Computed values

## initially clean Si(100)-p(2×2) buckled-dimer surface with F at a coverage of 13.5 × 10¹⁴ cm⁻², one impact of a neutral 25 eV Ar atom, incident along the normal, aimed at a point 0.1 Å from the highest Si atom, on a line that passes 1.30 Å from F 0.8 Å above the top and 1.50 Å from F 0.6 Å above the top, slab at 0 K, depths below the host's highest atom, negative above it
r2SCAN molecular dynamics results
remark: one trajectory, not a mean
depth of the projectile at t = 1.2 fs: -3.75 Å
depth of the projectile at t = 7.1 fs: -3.10 Å
depth of the projectile at t = 13.1 fs: -2.45 Å
depth of the projectile at t = 19.6 fs: -1.81 Å
depth of the projectile at t = 24.7 fs: -1.46 Å
depth of the projectile at t = 36.4 fs: -1.33 Å